Calculated properties

Within DD-PBE0 on HSE06 geometries, a defect pair of a Si dopant on a Hf site and an interstitial H atom in monoclinic HfO2 in No. 14 (charge 0, spin 1/2, about C1 symmetry, nucleus: Hf with 7 O at 2.04 to 2.24 Å, 3.37 Å from the atom with the most spin) (remark: this charge is never the stable one; the isotropic part lacks core polarization) is found to have a Hf-177 isotropic HFCC of 11.7 MHz and a ¹⁷⁷Hf anisotropic hyperfine parameter b (A∥ = a + 2b) of 0.91 MHz.